Computed values

[optB88-vdW] PbSn (P4/mmm): E_form = 0.15 eV per atom
[SevenNet-l3i5 (machine-learned potential)] cinnabar-type HgO (remark: doubtful: it includes the strain energy of another functional's geometry): E_form = -0.26 eV per atom [experimental value: formation enthalpy = -90.5 kJ/mol (yellow, hexagonal)]